Calculated properties

Formula, Case, Functional, Remark, Result
gaseous Co(CO), name: carbonylcobalt, ωB97M-V//ωB97X-D3(BJ), not checked against measurements; spin-contaminated, E(neutral) − E(anion) with both at the neutral equilibrium geometry 0.57 eV; VDE of the anion 0.64 eV
gaseous HfCl2I, name: dichloroiodohafnium, ωB97M-V//ωB97X-D3(BJ), "not checked against measurements; probably a little low, as the bonds to iodine come out too short", E(neutral) − E(anion) with both at the neutral equilibrium geometry 1.32 eV; VDE of the anion 1.46 eV
gaseous IrBr, name: iridium monobromide, CCSD(T)//ωB97X-D3(BJ), "not checked against measurements; includes a large, rough spin-orbit shift", E(neutral) − E(anion) with both at the neutral equilibrium geometry 1.87 eV
gaseous IrS3, name: iridium trisulfide, ωB97M-V//ωB97X-D3(BJ), not checked against measurements; spin-contaminated, E(neutral) − E(anion) with both at the neutral equilibrium geometry 3.26 eV; adiabatic electron affinity 3.33 eV; VDE of the anion 3.41 eV